DFT-LDA predicts that Sn2CaSe2S (space group No. 38) (remark: doubtful: it includes the strain energy of another functional's geometry) has a CaSn2S3–CaSn2Se3 mixing energy (I4/mmm endmembers as reference) of 6.121 meV atom⁻¹.
HISS gives Sn4Ca2SeS5 (space group No. 65) (remark: doubtful: the cell and its end members may not have kept one structure) a CaSn2S3–CaSn2Se3 mixing energy (I4/mmm endmembers as reference) of 14.71 meV atom⁻¹.